DFT results

We ran PBEsol on Zr substituting for Zn in rock-salt ZnO (space group Fm-3m) (1 in 27) and found that its substitution energy is -2.24 eV.
We ran r2SCAN on Pt_Ir in RhIrY₂ (space group Fm-3m) (1 out of 8) and found that its substitution energy is -0.78 eV.
When Ti_Cu in rhombohedral beta-CuCNS (1 out of 16) is calculated with r²SCAN+D3(BJ)-ATM, the substitution energy is 0.38 eV.
When Cu substituting for Mg in Ca4MgAu (space group F-43m) (1 in 4) is calculated with BEEF-vdW (remark: doubtful: it includes the strain energy of another functional's geometry), the substitution energy is 0.41 eV.
When Bi substituting for Cd in CdAs2 (space group I4122) (1 in 8) is calculated with AM05 (remark: doubtful: it includes the strain energy of another functional's geometry), the substitution energy is 1.25 eV.
When P_S in Y₂S₂Se (space group Immm) (1 out of 14) is calculated with HSE06 (remark: doubtful: it includes the strain energy of another functional's geometry), the substitution energy is 3.38 eV.
We ran SevenNet-l3i5 (machine-learned potential) on Ge substituting for P (next to 1 B) in InAlBP3 (space group P3m1) (1 in 27) and found that its substitution energy is 1.62 eV.
We ran PBEsol on Se substituting for S in monazite-type CaSO4 (space group P21/c) (1 in 4) and found that its substitution energy is 3.51 eV.
We ran r2SCAN on I_Se in ScSe (space group P-6m2) (1 out of 18) and found that its substitution energy is 1.85 eV.
When Ge_Ga (site 1 of 3) in Ga₃MgCa₄ (space group P4/mmm) (1 out of 12) is calculated with LDA (remark: doubtful: it includes the strain energy of another functional's geometry), the substitution energy is -0.30 eV.
We ran HSE06 on S_B (site 2 of 2) in AlNb₂TaB₈ (space group P6/mmm) (1 out of 32) and found that its substitution energy is 4.24 eV.
We ran PBEsol on Pd substituting for Ir in ScIrO4 (space group P21/c) (1 in 8) (remark: doubtful: the cell isn't fully relaxed) and found that its substitution energy is 1.37 eV.